Compound & Case & Functional & Nearest-neighbour Mn–H distance [Å] \\
\hline
one Mn adatom on free-standing monolayer h-BN with a tetravacancy (one N and its three neighbours removed) whose 6 rim atoms each hold one H & activated state for permeation through the membrane & r2SCAN+rVV10 & 2.14 \\